DFT results

monoclinic Zn3SbI3 [Pm] was studied in SG4, where its harmonic average of the effective mass of holes over crystal directions equals 0.229 m₀. Within r²SCAN+rVV10, trigonal ordered SnTe0.25S1.75 [P3m1] (biaxially strained by +3% in the (0001) plane) (remark: doubtful) is found to have a harmonic average of the effective mass of holes over crystal directions of 4.139 m₀.